Computed values

compound & symmetry & system & method & result \\
\hline
TiHf4NbC6 & P3m1 & neutral C interstitial, 48-atom cell, from the pure elements & GGA-PBEsol & defect formation energy 2.70 eV \\
rhombohedral MgScS$_{2}$(11$\bar{2}$0) surface & R$\bar{3}$m & 9.0 Å thick film & HSE06 hybrid DFT & theoretical band gap 0.00 eV \\